DFT results

1. Zn2SnO4 (P4122) with 6.25% Mo substitution for Zn (1.5×10²¹ cm⁻³), periodic array of neutral dopants, site beside 6 O, at the undoped r2SCAN lattice, no spin-orbit coupling: HSE06 on r2SCAN geometries (remark: not checked against measurements) calculated Mo d in-gap level position (majority spin, mean) relative to the valence band maximum 2.02 eV, calculated onset of the majority-spin Mo d-derived gap states above the VBM 1.85 eV, calculated E_top of the majority-spin Mo d gap level − E_VBM 2.14 eV, electron filling of the spin-majority Mo d-derived gap level 100 %, Mo-projected weight of the spin-majority Mo d gap state 78 %